Computed values

AM05 gives Y₆AsBi₃Sb₂ in C2 a density of states within about 0.4 eV of the Fermi level of 0.177 states/eV per atom.
HSE06 predicts that a neutral vanadium-on-Au antisite in V₄AuSiC₂ in P-6m2 (32 atoms/cell) has a density of states within about 0.4 eV of the Fermi level of 0.473 states/eV per atom.
LDA gives a Na-for-Y substitution in tetragonal yttrium dicarbide in I4/mmm (1-in-8 replacement) a density of states within about 0.4 eV of the Fermi level of 0.236 states/eV per atom.
r2SCAN+SOC predicts that Hf substituting for Ta in TiTa2 in I4/mmm (1 in 18) has a density of states within about 0.4 eV of the Fermi level of 1.488 states/eV per atom.
PBEsol gives CrTi₃C₂N₂ in P4mm a density of states within about 0.4 eV of the Fermi level of 0.309 states/eV per atom and a largest spin moment on one atom of 1.879 μB.
r2SCAN predicts that GaPt₃Ag₁₂ in Im-3m has a density of states within about 0.4 eV of the Fermi level of 0.259 states/eV per atom and an energy of mixing from PtAg3 and GaAg3 in the Pm-3m structure of -14.78 meV/atom.
HSE12 predicts that a neutral La vacancy in LaRh2P2 in P3221 (30-atom cell) has a density of states within about 0.4 eV of the Fermi level of 0.345 states/eV per atom.
PBEsol gives an Au-for-Cu substitution in TiCuAl in I4mm (1-in-9 replacement) a density of states within about 0.4 eV of the Fermi level of 0.700 states/eV per atom.
PBEsol gives Pd substituting for Au (5-fold site) in BaAu2GaAl in Cmme (1 in 12) a density of states within about 0.4 eV of the Fermi level of 0.567 states/eV per atom.
HSE06 predicts that a neutral Au-on-Ga antisite (site 2 of 3) in La2IrAu3Ga4 in P-4m2 (30-atom cell) has a density of states within about 0.4 eV of the Fermi level of 0.454 states/eV per atom.
HSE06 gives a Zn-for-Al substitution in LaCo₄Al in P-6m2 (1-in-6 replacement) a density of states within about 0.4 eV of the Fermi level of 0.359 states/eV per atom, a spin polarisation near the Fermi level of 4.80 %, a net spin moment of the cell of 39.7 μB and a largest spin moment on one atom of 2.157 μB.
HSE03 predicts that a neutral Au-on-Sb antisite (site 3 of 3) in Au₅Sb₃ in Pmm2 (32 atoms/cell) (remark: doubtful) has a density of states within about 0.4 eV of the Fermi level of 0.286 states/eV per atom.
r2SCAN+SOC predicts that an Al-for-Ga substitution in Y₂GaTe in C2/c (1-in-10 replacement) has a density of states within about 0.4 eV of the Fermi level of 0.546 states/eV per atom.
PBEsol gives a Si-for-Ga substitution (next to 12 Ga) in AgGa₇ in Fm-3m (1-in-28 replacement) (remark: doubtful) a density of states within about 0.4 eV of the Fermi level of 0.400 states/eV per atom.
HISS gives a neutral Ga-on-Ca antisite in CaPtGa in P-6m2 (36 atoms/cell) a density of states within about 0.4 eV of the Fermi level of 0.411 states/eV per atom.
PBEsol gives an As-for-Bi substitution in MgCu₄Bi in F-43m (1-in-4 replacement) a density of states within about 0.4 eV of the Fermi level of 0.324 states/eV per atom.